Simulation summary

Nb4Mn [I4/m]
functional: HSE06 hybrid DFT
density of electronic states g(E) within roughly 0.2 eV on either side of the Fermi level: 0.764 states/eV per atom
G_VRH: 43.68 GPa
Young's modulus (Voigt–Reuss–Hill average): 121.8 GPa
second-order elastic constant C11: 231.9 GPa
second-order elastic constant C12: 173.6 GPa
second-order elastic constant C13: 157.9 GPa

TiGaSi [Cmcm], P = 6 GPa
functional: HSE06 hybrid DFT
density of electronic states g(E) within roughly 0.2 eV on either side of the Fermi level: 0.323 states/eV per atom

NbRuIrMo [Pmmm], at the lattice parameters of NbRuIrCo
functional: r2SCAN meta-GGA
density of electronic states g(E) within roughly 0.2 eV on either side of the Fermi level: 0.871 states/eV per atom
average Fermi velocity: 6.181 10⁵ m/s

η-Hf3N2
functional: rVV10
density of electronic states g(E) within roughly 0.2 eV on either side of the Fermi level: 0.292 states/eV per atom

Ta2CoAl3 [R-3m], under uniaxial strain of +0.5% in the [11-20] direction
functional: TM
density of electronic states g(E) within roughly 0.2 eV on either side of the Fermi level: 0.782 states/eV per atom
E_strained − E_unstrained: 0.326 meV per atom
σ (uniaxial, tension positive): 1.519 GPa

Cu2Te2S [C2/m], +1.5% biaxial strain in the (001) plane
functional: SOGGA
density of electronic states g(E) within roughly 0.2 eV on either side of the Fermi level: 0.435 states/eV per atom
E_strained − E_unstrained: 1.058 meV per atom
mean biaxial stress (tension positive): 0.519 GPa

PtCu2Al [I-4m2], on the lattice of PtNi2Al
functional: r2SCAN meta-GGA
density of electronic states g(E) within roughly 0.2 eV on either side of the Fermi level: 0.328 states/eV per atom
average Fermi velocity: 8.347 10⁵ m/s

NbTi2MoB4 [Amm2], on the lattice of NbW2MoB4
functional: r2SCAN+D3(BJ)
density of electronic states g(E) within roughly 0.2 eV on either side of the Fermi level: 0.286 states/eV per atom